{"compound": "Ba3P2 (barium phosphide)", "space_group": "I-42d", "method": "r²SCAN+rVV10", "shear modulus [GPa]": 19, "Young's modulus [GPa]": 46}